Calculated properties

* TaIrTe4, atomically thin sheet, in-plane strain: +0.5%, biaxial: r2SCAN work function 4.55 eV
* B1 MgO, +4.5% biaxial strain parallel to (111): LDA elastic strain energy 42.38 meV atom⁻¹, avg. in-plane stress (+ = tension) 15.18 GPa
* Na2TiCl6 (Fm-3m): PBE (remark: doubtful) hole effective mass mh* harmonically averaged over directions 1.439 m0
* S (P3221, no. 154), 3 GPa: PBE+D3(BJ) a-axis lattice constant 3.949 Å, lattice parameter c 4.437 Å, calculated density 2.665 g/cm³, average nearest-neighbour interatomic distance 2.083 Å, shortest center-to-vertex distance in the S coordination polyhedron 2.083 Å, maximum first-shell bond length around sulfur 2.083 Å [experiment: S (amorphous) at ambient pressure: density = 2.046 g/cm³ (listed as specific gravity)]